zinc blende GaAs, oxygen on the arsenic site complexed with interstitial hydrogen, charge +1, spin 1/2, about Cs symmetry, nucleus: As with 4 Ga at 2.43 to 2.45 Å, 2.43 Å from the atom with the most spin, mean of 2 alike; DD-PBE0 on HSE06 geometries (remark: this charge is never the stable one; the isotropic part lacks core polarization); ⁷⁵As isotropic hyperfine coupling constant a_iso: 33.5 MHz; axial component T of the As-75 hyperfine tensor (A∥ = a_iso + 2T): 16.6 MHz